DFT results

## Mg2Zn3SSe4 (R3m), +1.6% biaxial strain in the (10-10) plane, other dimensions held
r2SCAN meta-GGA results
strain energy: 5.112 meV per atom
avg. in-plane stress (+ = tension): 2.111 GPa

## Cu2HgTiSSe3 (No. 8), under +3% shear between [001] and [010]
DFT (PBEsol) results
strain energy: 0.768 meV per atom
shear stress σs: 0.379 GPa

## MgCd2ZnO4 (R3m), +1.8% shear strain between [0001] and [11-20]
MACE-MPA-0 (machine-learned potential) results
strain energy: 0.241 meV per atom
shear stress σs: 0.295 GPa

## tetragonal PbTiO3 (P4mm), -2.4% uniaxial strain along [100]
MS-B86bl results
strain energy: 2.894 meV per atom
tension-positive uniaxial stress: -2.830 GPa

## Ca2AuO2Br (No. 166), (0001) in-plane biaxial strain of -1.5%
vdW-DF3-opt2 results
strain energy: 3.643 meV per atom
avg. in-plane stress (+ = tension): -1.944 GPa

## SnSiGe2 (Pmm2), -1.6% uniaxial strain along [100]
HSE06 hybrid DFT results
strain energy: 2.517 meV per atom
tension-positive uniaxial stress: -2.064 GPa

## CdAs2 (No. 98), +0.8% uniaxial deformation along [001]
r2SCAN meta-GGA results
strain energy: 0.334 meV per atom
tension-positive uniaxial stress: 0.526 GPa

## Mg2Zn2S3Se (No. 156), -1% uniaxial deformation along [11-20]
PET-OMat-S (machine-learned potential) results
strain energy: 0.439 meV per atom
tension-positive uniaxial stress: -0.644 GPa

## AuIn2 (Fm-3m), -0.75% uniaxial strain along [110]
CHGNet 0.3.0 (machine-learned potential) results
strain energy: 0.041 meV per atom
tension-positive uniaxial stress: -0.069 GPa

## Al2B3N5 (R3m), -0.75% biaxial strain in the (0001) plane
PET-MAD-S 1.6 (machine-learned potential) results
strain energy: 1.852 meV per atom
avg. in-plane stress (+ = tension): -5.262 GPa

## ZnAl2O4 spinel (No. 227), -1.5% uniaxial deformation along [111]
r²SCAN+D3(BJ) results
strain energy: 2.412 meV per atom
tension-positive uniaxial stress: -5.497 GPa

## AcZn2VN4 (I-42m), +1% uniaxial strain along [001]
DFT (PBEsol) results
strain energy: 0.319 meV per atom
tension-positive uniaxial stress: 0.774 GPa

## Pt3Au2 (No. 164), (11-20) in-plane biaxial strain of +3%
PET-OMAD-S (machine-learned potential) results
strain energy: 27.04 meV per atom
avg. in-plane stress (+ = tension): 9.256 GPa

## Zn5Se3STe (Cm), +2% biaxial strain in the (001) plane, other dimensions held
CHGNet 0.3.0 (machine-learned potential) results
strain energy: 5.582 meV per atom
avg. in-plane stress (+ = tension): 1.849 GPa

## YTlSe2 (No. 194), (0001) in-plane biaxial strain of -1%
DFT (PBEsol) results
strain energy: 1.377 meV per atom
avg. in-plane stress (+ = tension): -0.805 GPa

## Zr8AgAuIn2 (No. 12), (001) in-plane biaxial strain of +3%
r2SCAN meta-GGA results
remark: doubtful
strain energy: 9.145 meV per atom

## Rb2BiSbO4 (No. 5), -3% uniaxial deformation along [100]
r2SCAN meta-GGA results
strain energy: 2.096 meV per atom
tension-positive uniaxial stress: -1.052 GPa

## Si2N2O (No. 36), -1.5% uniaxial deformation along [001]
DFT (PBEsol) results
strain energy: 2.635 meV per atom
tension-positive uniaxial stress: -4.454 GPa

## CrMn2Ni (No. 123), +0.75% uniaxial deformation along [100]
MEAM (force field) results
strain energy: -0.067 meV per atom
tension-positive uniaxial stress: -0.246 GPa

## Nb9Fe2Ru (No. 12), (001) in-plane biaxial strain of -1%
SevenNet-0 (machine-learned potential) results
strain energy: 1.014 meV per atom
avg. in-plane stress (+ = tension): -0.985 GPa

## La6MoO12 (No. 148), +1.5% equibiaxial strain in (10-10), other strain components zero
DFT (PBEsol) results
strain energy: 6.205 meV per atom
avg. in-plane stress (+ = tension): 4.077 GPa

## InAlCl6 (C2), +0.5% biaxial strain in the (001) plane
r²SCAN+D3(BJ) results
strain energy: 0.299 meV per atom
avg. in-plane stress (+ = tension): 0.387 GPa

## TlCdFBr2 (No. 11), (001) in-plane biaxial strain of -0.5%
rVV10 results
strain energy: 0.158 meV per atom
avg. in-plane stress (+ = tension): -0.190 GPa

## CsMg4PAs2 (P4/mmm), +2% biaxial strain in the (100) plane, other dimensions held
DFT (PBEsol) results
strain energy: 4.463 meV per atom
avg. in-plane stress (+ = tension): 1.331 GPa

## GaAl3P2Sb2 (P-4m2), -1% uniaxial strain along [001]
MS-B86bl results
strain energy: 0.565 meV per atom
tension-positive uniaxial stress: -0.684 GPa

## α-Ti (P63/mmc), +1.8% shear strain between [0001] and [11-20]
PET-OMAD-S (machine-learned potential) results
strain energy: 0.630 meV per atom
shear stress σs: 0.716 GPa

## WSSe (No. 187), under +1.2% shear between [1-100] and [0001]
GFN1-xTB (tight binding) results
remark: doubtful: it relaxed to a cell whose proportions differ from the given one's by over 8%
strain energy: 0.122 meV per atom
shear stress σs: 0.183 GPa

## ordered Mg0.5Cd0.5S (No. 115), (001) in-plane biaxial strain of -2.4%
PET-OMat-S+D3(BJ) (machine-learned potential) results
strain energy: 4.206 meV per atom
avg. in-plane stress (+ = tension): -1.204 GPa

## CsH2N (No. 8), +2% equibiaxial strain in (100), other strain components zero
DFT (PBEsol) results
strain energy: 1.291 meV per atom
avg. in-plane stress (+ = tension): 0.530 GPa

## Ba3SrAg4Se6 (No. 8), (100) in-plane biaxial strain of -1.5%
DFT (PBEsol) results
strain energy: 3.411 meV per atom
avg. in-plane stress (+ = tension): -1.409 GPa

## Ti2Pt2GeSi (No. 115), (001) in-plane biaxial strain of +2.4%
TPSS results
strain energy: 8.962 meV per atom
avg. in-plane stress (+ = tension): 4.345 GPa

## Cs2Na2Mg4SbAs3 (I4mm), -3.6% biaxial strain in the (001) plane
DFT (PBEsol) results
strain energy: 14.84 meV per atom
avg. in-plane stress (+ = tension): -2.349 GPa